DFT results

compound  space group  case  theory  result
monoclinic SnBr₂  #12  at 2 GPa  rVV10  wavenumber of the lowest-lying optical phonon at the Brillouin zone centre (negative if imaginary) 34.50 cm^-1
rhombohedral ordered In₀.₁₂₅Ga₀.₆₂₅Al₀.₂₅Sb  #160  -  PET-OMAD-S (machine-learned potential)  wavenumber of the lowest-lying optical phonon at the Brillouin zone centre (negative if imaginary) 21.41 cm^-1; mean phonon thermal conductivity κph at a temperature of 300 K 11.18 W m-1 K-1; lattice contribution to the thermal conductivity normal to the c axis at room temperature 12.91 W m-1 K-1; κph ∥ c at room temperature 7.725 W m-1 K-1; average lattice thermal conductivity of the isotopically pure crystal at room temperature 11.32 W m-1 K-1
cubic MgAuIn  #216  -  PBEsol  wavenumber of the lowest-lying optical phonon at the Brillouin zone centre (negative if imaginary) 128.2 cm^-1; EPC constant λ 0.317; electronic mean free path at room temperature 17.97 nm
tetragonal SiGe₄C  #119  at 3 GPa  PBEsol  wavenumber of the lowest-lying optical phonon at the Brillouin zone centre (negative if imaginary) 72.34 cm^-1